DFT results

## 3C-carborundum [No. 216], S substituting for C, charge +2, no free-carrier scattering, 1e20 defects/cm³
HSE06 (partly with r2SCAN force constants) + T-matrix and Boltzmann transport results
remark: the same calculation in r2SCAN missed its lab check on dopants that give free carriers
mean phonon-defect scattering rate at 2 THz (mass perturbation only): 0.035 ns⁻¹
mean phonon-defect scattering rate at 3 THz (mass perturbation only): 0.19 ns⁻¹
mean phonon-defect scattering rate at 4 THz (mass perturbation only): 0.72 ns⁻¹
mean phonon-defect scattering rate at 6 THz (mass perturbation only): 5.8 ns⁻¹
mean phonon-defect scattering rate at 8 THz (mass perturbation only): 30 ns⁻¹
mean phonon-defect scattering rate at 12 THz (mass perturbation only): 17 ns⁻¹

## zinc-blende gallium monoarsenide, Mo substituting for Ga, charge +1, 2 unpaired electrons, no free-carrier scattering, 1e20 defects/cm³
r2SCAN + T-matrix and Boltzmann transport results
remark: this method missed its lab check on dopants that give free carriers; leaves out scattering by the defect's spin or reorientation
mean phonon-defect scattering rate at 0.5 THz (mass perturbation only): 0.0016 ns⁻¹
mean phonon-defect scattering rate at 1 THz (mass perturbation only): 0.034 ns⁻¹
mean phonon-defect scattering rate at 1.5 THz (mass perturbation only): 0.32 ns⁻¹
mean phonon-defect scattering rate at 2 THz (mass perturbation only): 3.1 ns⁻¹
mean phonon-defect scattering rate at 3 THz (mass perturbation only): 4.2 ns⁻¹
mean phonon-defect scattering rate at 4 THz (mass perturbation only): 0.79 ns⁻¹

## B4 zinc monoxide, Zr substituting for Zn, charge +2, no free-carrier scattering, 1e20 defects/cm³
PBEsol (partly with r2SCAN force constants) + T-matrix and Boltzmann transport results
remark: the same calculation in r2SCAN missed its lab check on dopants that give free carriers; the change in the bonds probably reaches beyond the atoms calculated
mean phonon-defect scattering rate at 1.5 THz (mass perturbation only): 0.20 ns⁻¹
mean phonon-defect scattering rate at 2 THz (mass perturbation only): 0.92 ns⁻¹
mean phonon-defect scattering rate at 3 THz (mass perturbation only): 8.3 ns⁻¹
mean phonon-defect scattering rate at 4 THz (mass perturbation only): 6.6 ns⁻¹

## ZB indium monophosphide, vanadium substituting for In, neutral, 2 unpaired electrons, 1e20 defects/cm³
PBEsol (partly with r2SCAN force constants) + T-matrix and Boltzmann transport results
remark: the same calculation in r2SCAN missed its lab check; leaves out scattering by the defect's spin or reorientation
mean phonon-defect scattering rate at 0.5 THz (mass perturbation only): 0.018 ns⁻¹
mean phonon-defect scattering rate at 1 THz (mass perturbation only): 0.36 ns⁻¹
mean phonon-defect scattering rate at 1.5 THz (mass perturbation only): 3.2 ns⁻¹
mean phonon-defect scattering rate at 2 THz (mass perturbation only): 22 ns⁻¹
mean phonon-defect scattering rate at 3 THz (mass perturbation only): 30 ns⁻¹

## corundum-type gallium sesquioxide, Mo substituting for Ga, charge +3, no free-carrier scattering, 1e20 defects/cm³
PBEsol (partly with r2SCAN force constants) + T-matrix and Boltzmann transport results
remark: the same calculation in r2SCAN missed its lab check on dopants that give free carriers; the change in the bonds probably reaches beyond the atoms calculated
mean phonon-defect scattering rate at 1.5 THz (mass perturbation only): 0.045 ns⁻¹
mean phonon-defect scattering rate at 2 THz (mass perturbation only): 0.17 ns⁻¹
mean phonon-defect scattering rate at 3 THz (mass perturbation only): 1.9 ns⁻¹
mean phonon-defect scattering rate at 4 THz (mass perturbation only): 11 ns⁻¹
mean phonon-defect scattering rate at 6 THz (mass perturbation only): 9.7 ns⁻¹
mean phonon-defect scattering rate at 8 THz (mass perturbation only): 9.7 ns⁻¹

## α-aluminum(III) oxide [No. 167], Ba substituting for Al, charge -1, Ba relaxed off the site, no free-carrier scattering, 1e20 defects/cm³
r2SCAN + T-matrix and Boltzmann transport results
remark: this method missed its lab check on dopants that give free carriers
mean phonon-defect scattering rate at 2 THz (mass perturbation only): 1.7 ns⁻¹
mean phonon-defect scattering rate at 3 THz (mass perturbation only): 18 ns⁻¹
mean phonon-defect scattering rate at 4 THz (mass perturbation only): 210 ns⁻¹
mean phonon-defect scattering rate at 6 THz (mass perturbation only): 120 ns⁻¹
mean phonon-defect scattering rate at 8 THz (mass perturbation only): 75 ns⁻¹
mean phonon-defect scattering rate at 12 THz (mass perturbation only): 43 ns⁻¹

## magnesium monoxide [No. 225], Bi substituting for Mg, charge +1, no free-carrier scattering, 1e20 defects/cm³
r2SCAN + T-matrix and Boltzmann transport results
remark: this method missed its lab check on dopants that give free carriers
mean phonon-defect scattering rate at 2 THz (mass perturbation only): 15 ns⁻¹
mean phonon-defect scattering rate at 3 THz (mass perturbation only): 700 ns⁻¹
mean phonon-defect scattering rate at 4 THz (mass perturbation only): 150 ns⁻¹
mean phonon-defect scattering rate at 6 THz (mass perturbation only): 44 ns⁻¹
mean phonon-defect scattering rate at 8 THz (mass perturbation only): 27 ns⁻¹
mean phonon-defect scattering rate at 12 THz (mass perturbation only): 22 ns⁻¹

## wurtzite AlN [P63mc], Co on Al's site, neutral, 4 unpaired electrons, 1e20 defects/cm³
HSE06 (partly with r2SCAN force constants) + T-matrix and Boltzmann transport results
remark: the same calculation in r2SCAN missed its lab check; leaves out scattering by the defect's spin or reorientation
mean phonon-defect scattering rate at 2 THz (mass perturbation only): 0.18 ns⁻¹
mean phonon-defect scattering rate at 3 THz (mass perturbation only): 1.1 ns⁻¹
mean phonon-defect scattering rate at 4 THz (mass perturbation only): 4.9 ns⁻¹
mean phonon-defect scattering rate at 6 THz (mass perturbation only): 74 ns⁻¹
mean phonon-defect scattering rate at 8 THz (mass perturbation only): 54 ns⁻¹
mean phonon-defect scattering rate at 12 THz (mass perturbation only): 45 ns⁻¹